With LDA, we obtain for Ni2PtGe4 (R-3m) (remark: doubtful: it includes the strain energy of another functional's geometry) an E_f of -0.4 eV/atom.
With PET-OMat-S (machine-learned potential), we obtain for CoAl2 (Fm-3m) an E_f of -0.3 eV/atom.
With r²SCAN, we obtain for Nb2VCr2N5 (P1) (P1-type ordering) (remark: doubtful) a largest local spin magnetic moment μ_spin of 2.476 μ_B.
With r²SCAN, we obtain for FeKO3 (Pm-3m) a bulk modulus B_0 of 135 GPa.